Simulation summary

compound  symmetry  system  method  remark  conduction-band effective mass [m_e]
monoclinic HfO2  C2/m, No. 12  -0.8% isotropic strain within the (100) plane  vdW-DF2  -  2.22
MnSO4  Cmcm  +0.75% biaxial strain in the (100) plane  DFT (LDA)  -  1.89
Ge4SSe3  Pm  -  DFT (PBE)  -  0.25
trigonal Tl2As2SnS6  P-3, No. 147  -2.4% isotropic strain within the (0001) plane  DFT (PBE)  -  0.46
monoclinic Li2ZrO3  C2/c, No. 15  (001)-plane biaxial strain: +1%, cell clamped out of plane  RPBE  -  0.79
trigonal Mg8SSe4Te3  P3m1, No. 156  -  DFT (PBE)  -  0.21
MoSeTe  -  2D sheet, uniaxially strained in-plane by +1.5%, normal to a shortest lattice vector, remaining dimensions unchanged  DFT (PBE)  -  0.57
orthorhombic FePI  Pmn21, No. 31  -  revPBE  doubtful: the gap is so narrow that the bands may be inverted  1.64
monoclinic SnSi2Ge3  Cc, No. 9  -  DFT (PBEsol)  -  0.26
monoclinic AlB5N6  Cm, No. 8  +0.8% isotropic strain within the (001) plane  DFT (LDA)  -  0.59
monoclinic Ge5Si11  Pm, No. 6  -1% isotropic strain within the (001) plane  PBE+rVV10L  -  0.27
rhombohedral GaSc4N5  R3m, No. 160  -  DFT (PBE)  -  0.30
hexagonal W3MoS8  P-6m2, No. 187  pressure: 3 GPa  PBE+D3(BJ)  -  0.50
rhombohedral Na2Hf3Cl8  R3m, No. 160  +1.5% isotropic strain within the (11-20) plane  DFT (PBEsol)  doubtful: the gap is so narrow that the bands may be inverted  0.85
Se  P3121  -  SCAN  -  0.12
orthorhombic GeZrO3  Amm2, No. 38  -  DFT (PBE)  -  0.60
AlCl3  -  sheet, +2% biaxial strain in its plane  DFT (PBEsol)  doubtful  0.61
chalcopyrite LiInTe2  I-42d, No. 122  -  DFT (r2SCAN)  -  0.25
triclinic RbAgIn2Br8  P-1, No. 2  pressure: 4 GPa  DFT (PBEsol)  -  0.34
ScGeBi3Se7  P3m1  -  rev-vdW-DF2  -  0.18
tetragonal AlPO4  I-4, No. 82  -1.5% isotropic strain within the (001) plane  GLLB-SC  -  0.60
orthorhombic K2Te3  Pnma, No. 62  shear strain of +3.6% between the [010] and [001] directions  BLYP  -  0.24
cubic perovskite YAlO3  Pm-3m  -  MS2  -  0.46
matlockite-type SrFCl  -  +1.2% isotropic strain within the (001) plane  DFT (PBE)  -  0.39